DFT results

According to DFT (r2SCAN), CuSi2P2 (I4_1/amd, #141) has a D_calc of 3.33 g/cm^3, an E_compound − E_competing phases of 72 meV per atom, an atomization energy per atom of 4.16 eV per atom and a D(EF) of 0.29 per eV per atom.